Computed values

θ-CuAl₂ symmetric tilt grain boundary (101)[010] with substitutional Zn on Cu sites, solute coverage of 4.34 nm⁻² by r²SCAN (remark: a lower structure of the clean boundary exists; the solute's site lies off the boundary plane) -> shortest Zn-Al contact 2.47 Å, shortest Zn-Cu contact 2.49 Å, net atomic charge of the Zn solute from Bader analysis -1.32 e, solute-induced expansion normal to the boundary (relative to the clean boundary) 0.12 Å